Simulation summary

Q: What does HSE06 give for SnPd2 (space group Pnma) (after r2SCAN structural relaxation, unit cell with b < a < c)?
A: The (ρ₀λ)_a, constant mean free path is 13.9 ×10⁻¹⁶ Ω m², the (ρ₀λ)_b, constant mean free path is 12.1 ×10⁻¹⁶ Ω m², the (ρ₀λ)_c, constant mean free path is 18.2 ×10⁻¹⁶ Ω m² and the resistivity-mean free path product ρλ in the constant-λ approximation (from the orientationally averaged conductivity) is 14.4 ×10⁻¹⁶ Ω m².

Task: estimate the LAK result for SnNi3 (space group Pmmn) (at the r2SCAN equilibrium geometry, lattice constants ordered a < c < b).
Answer: (ρ₀λ)_a, constant mean free path 8.89 ×10⁻¹⁶ Ω m², (ρ₀λ)_b, constant mean free path 12.8 ×10⁻¹⁶ Ω m², (ρ₀λ)_c, constant mean free path 9.75 ×10⁻¹⁶ Ω m² and resistivity-mean free path product ρλ in the constant-λ approximation (from the orientationally averaged conductivity) 10.2 ×10⁻¹⁶ Ω m²

Q: What does PBEsol give for fluorite-type CoSi2 (crystal structure from r2SCAN)?
A: The resistivity–mean free path product, constant-λ approximation is 9.23 ×10⁻¹⁶ Ω m².

Task: estimate the r2SCAN + SOC result for Cu2HgSnTe4 (space group I-42m) (r2SCAN structure) (remark: without dispersion, so weakly bound layers or chains may lie too far apart; its Fermi surface is small, so slight doping could change this greatly; it has a gap, or nearly one, in some functional, so may be no metal).
Answer: (ρ₀λ)_a, constant mean free path 443 ×10⁻¹⁶ Ω m², (ρ₀λ)_c, constant mean free path 462 ×10⁻¹⁶ Ω m² and resistivity-mean free path product ρλ in the constant-λ approximation (from the orientationally averaged conductivity) 449 ×10⁻¹⁶ Ω m²

Task: estimate the r2SCAN result for Y2Ni2Ga (space group Immm) (r2SCAN structure, axes a < b < c).
Answer: (ρ₀λ)_a, constant mean free path 10.5 ×10⁻¹⁶ Ω m², (ρ₀λ)_b, constant mean free path 26.7 ×10⁻¹⁶ Ω m², (ρ₀λ)_c, constant mean free path 13.7 ×10⁻¹⁶ Ω m² and resistivity-mean free path product ρλ in the constant-λ approximation (from the orientationally averaged conductivity) 14.6 ×10⁻¹⁶ Ω m²

Task: estimate the r2SCAN result for Rh5Sr2B4 (space group Fmmm) (r²SCAN geometry, a < b < c setting).
Answer: (ρ₀λ)_a, constant mean free path 17.9 ×10⁻¹⁶ Ω m², (ρ₀λ)_b, constant mean free path 20.4 ×10⁻¹⁶ Ω m², (ρ₀λ)_c, constant mean free path 19.7 ×10⁻¹⁶ Ω m² and resistivity-mean free path product ρλ in the constant-λ approximation (from the orientationally averaged conductivity) 19.3 ×10⁻¹⁶ Ω m²

Task: estimate the LAK result for RhZrGe (space group Pnma) (after r2SCAN structural relaxation, unit cell with b < a < c).
Answer: (ρ₀λ)_a, constant mean free path 23.7 ×10⁻¹⁶ Ω m², (ρ₀λ)_b, constant mean free path 15.2 ×10⁻¹⁶ Ω m², (ρ₀λ)_c, constant mean free path 14.9 ×10⁻¹⁶ Ω m² and resistivity-mean free path product ρλ in the constant-λ approximation (from the orientationally averaged conductivity) 17.1 ×10⁻¹⁶ Ω m²

Q: What does r2SCAN give for AuCu3-type Ga3Lu (remark: not checked against measurements)?
A: The resistivity–mean free path product, constant-λ approximation is 9.11 ×10⁻¹⁶ Ω m².